Simulation summary

| crystal | space group | case | theory | remark | result |
|---|---|---|---|---|---|
| elemental silicon | Fd-3m | Fe_Si at the 90° Shockley partial, Burgers vector 1/6⟨112⟩, line along ⟨110⟩, glide plane (111), core structure: glide set, with the single-period reconstruction, one defect per 15.4 Å of line | r2SCAN | not checked against measurements | transition level above the bulk valence band (0/-1, at the core) 0.47 eV; transition level above the bulk valence band (+1/0, in the bulk) 0.07 eV; transition level above the bulk valence band (0/-1, in the bulk) 0.34 eV |
| amorphous 5:1:3 indium-gallium-zinc oxide | - | Zn atom (bonded to 3 O and 1 H; to 4 O without the defect; 1.78 Å from the defect) at an O vacancy with one H 3.8 Å away (charge -1; as H on metal; the missing O was bonded to 1 Ga and 2 Zn; the metals nearest to the vacant site are In at 1.6 Å, In at 1.8 Å, Zn at 1.9 Å, Zn at 3.5 Å and In at 3.6 Å) | LAK on r2SCAN geometries | such values missed their lab check; a learned potential made the glass; it may ionize in a larger cell; metals trap two of the electrons, and in HSE06 such forms are almost never as stable as charge +1 | quadrupole coupling C_Q of ⁶⁷Zn -25.5 MHz |
| amorphous Ga-Zn oxide (Ga:Zn = 2:1) | - | Ga atom (bonded to 4 O; 3.73 Å from the defect) at an O vacancy holding one H (charge -1; as H on metal; the missing O was bonded to 3 Ga; nearest metals Ga at 1.2 Å, Ga at 1.8 Å, Ga at 2.8 Å, Ga at 2.9 Å and Zn at 3.5 Å) | r2SCAN | such values missed their lab check; a learned potential made the glass; metals trap two of the electrons; the sign means little, as η is near 1 | quadrupole coupling C_Q of ⁷¹Ga 11.3 MHz; field-gradient asymmetry η 0.96 |
| a-Ga-Zn-O (cation ratio Ga:Zn = 1:1) | - | O atom (bonded to 1 Ga and 3 Zn; 3.24 Å from the defect) at interstitial H (charge +1; as a hydroxyl; nearest metals Ga at 2.4 Å, Ga at 2.5 Å, Zn at 2.8 Å, Zn at 2.8 Å and Ga at 3.0 Å) | r2SCAN | not checked against measurements; a learned potential made the glass; without the cell's charged background, about 0.2 eV higher per unit of positive charge; with the core hole its sign may differ | initial-state O 1s binding-energy shift (relative to its element's mean in the defect-free film) 0.35 eV; initial-state O 1s binding-energy shift (relative to the same atom without the defect) 0.11 eV |
| dissociation of adsorbed MoO2Br2 into adsorbed MoO2Br and Br on NH-precovered Mo(321) (12.6 NH per nm²) | - | simulation cell of 1.11 nm² in the surface plane | r2SCAN+rVV10//rev-vdW-DF2 | the same calculation in rev-vdW-DF2 missed its lab check on clean surfaces' barriers | energy of the transition state relative to the gas-phase reactant -3.98 eV |
| amorphous In-Ga-Zn oxide (In:Ga:Zn = 5:1:6) | - | O atom (bonded to 1 In, 1 Ga and 2 Zn; 3.65 Å from the defect) at interstitial H (charge +1; as a hydroxyl; nearest metals Zn at 2.4 Å, Zn at 2.4 Å, In at 2.6 Å, Ga at 2.7 Å and In at 2.9 Å) | HSE06 on r2SCAN geometries | such values missed their lab check; a learned potential made the glass | quadrupole coupling C_Q of ¹⁷O -3.38 MHz |
| α-Al2O3 | R-3c | Mo on Al's site, net spin 1 μB at charge -2 and 0 μB at charge -3 | DD-r2SCAN | such values missed their lab check | emission width at 0 K (hole capture at charge -3) 0.73 eV |
| the gas-phase abstraction Cu(P(CH3)3)Cp + NH2 → Cu(P(CH2)(CH3)2)Cp + NH3 | - | - | ωB97M-V//ωB97X-D3(BJ) | this method missed its lab check on transition metals' reaction enthalpies | reaction enthalpy at 298 K -25.5 kJ/mol; Gibbs energy of reaction at 100 °C and 1 bar -30.3 kJ/mol; Gibbs energy of reaction at 200 °C and 1 bar -31.7 kJ/mol; Gibbs energy of reaction at 300 °C and 1 bar -33.1 kJ/mol; Gibbs energy of reaction at 400 °C and 1 bar -34.5 kJ/mol |